Simulation summary

With ωB97X-D3(BJ), we obtain for IrCl3 + CH3OH → Ir(CH3O)Cl2 + HCl (gas-phase protonolysis) (remark: a ground state's spin is unsure) a Ir-O distance (new bond in the first product) of 1.80 Å, a Ir-O Mayer bond order (new bond in the first product) of 1.16 and a Hirshfeld charge on the Ir in the first product of 0.27 e.